With r2SCAN meta-GGA, we obtain for monoclinic Ba$_{2}$Mg$_{2}$P$_{4}$Sr [C2/m, monoclinic] (remark: without LO-TO splitting) a highest Γ-point phonon frequency of 393 cm-1.
With DFT (PBEsol), we obtain for hexagonal AlC$_{2}$Mo$_{4}$Ti [P$\bar{6}$m2, hexagonal] (remark: without LO-TO splitting) a highest Γ-point phonon frequency of 669 cm-1.
Calculations on Cu2ZnCl4 [I-42m] with DFT (PBEsol) yield a calculated energy gap of 1.3 eV.
With HSEsol, we obtain for rhombohedral Al$_{5}$As$_{2}$P$_{2}$Sb [R3m, rhombohedral] a calculated lowest direct bandgap of 1.472 eV.
With PET-OMAD-S (machine-learned potential), we obtain for rhombohedral AlLiY$_{4}$Zn$_{2}$ [R$\bar{3}$m, rhombohedral] a formation energy of -0.3 eV/atom.
With HSE06 hybrid DFT, we obtain for orthorhombic Be$_{2}$N$_{3}$P [Cmc2$_{1}$, orthorhombic] (-0.75% uniaxial strain along [001]) a calculated energy gap of 6.4 eV.
Calculations on orthorhombic Al$_{2}$Ni$_{5}$Zn [Cmmm, orthorhombic] with SevenNet-l3i5 (machine-learned potential) yield an average volume per atom of 12 Å^3/atom.
With DFT (PBEsol), we obtain for trigonal MgTe$_{3}$Zn$_{2}$ [P$\bar{3}$m1, trigonal] a bulk modulus of 58 GPa.
Calculations on tetragonal InRuZr$_{2}$ [P4/mmm, tetragonal] with r2SCAN meta-GGA yield a density of electronic states g(E) within roughly 0.2 eV on either side of the Fermi level of 0.751 states/eV per atom and a Fermi velocity averaged over the Fermi surface of 2.894 10⁵ m/s.
With PET-MAD-S 1.6 (machine-learned potential), we obtain for MgCdSi2P4 [I-4] a Hill shear modulus of 38.24 GPa, a modulus of elasticity (Hill average) of 98.17 GPa, an elastic constant C$_{11}$ of 118.5 GPa, an elastic constant C$_{12}$ of 55.10 GPa, an elastic constant C$_{13}$ of 60.82 GPa and an elastic constant C$_{33}$ of 93.13 GPa.
With SevenNet-0 (machine-learned potential), we obtain for tetragonal Al$_{4}$CuNi$_{3}$ [P4/mmm, tetragonal] a formation energy of -0.6 eV/atom.
Calculations on monoclinic ordered In$_{0.25}$Ga$_{0.75}$N [Cm, monoclinic] with PET-OMAD-S (machine-learned potential) yield an average volume per atom of 12 Å^3/atom.